Computed values

r²SCAN predicts that the As-Al pair (As$_{Ge}$–Al$_{Ge}$) in germanium (at the measured lattice, charge 0) (remark: such values missed their lab check; one k-point can split like atoms by about 0.3 eV) has a Ge 2p BE(defective) − BE(pristine), initial state only, 3-atom mean for the lower-valued of 2 kinds of site at 3.1 Å from the defect centre of -0.47 eV, an initial-state Ge 2p core-level binding energy shift relative to the pristine crystal, averaged over 3 atoms at 3.1 Å from the defect center (higher value of 2 inequivalent site types at that distance) of 0.37 eV, an initial-state Ge 2p core-level binding-energy shift relative to the perfect crystal, averaged over 2 atoms 4.2 Å from the defect center of 0.07 eV, a Ge 2p BE(defective) − BE(pristine), initial state only, 3-atom mean for the lower-valued of 2 kinds of site at 5.1 Å from the defect centre of -0.07 eV and an initial-state Ge 2p core-level binding energy shift relative to the pristine crystal, averaged over 3 atoms at 5.1 Å from the defect center (higher value of 2 inequivalent site types at that distance) of 0.07 eV.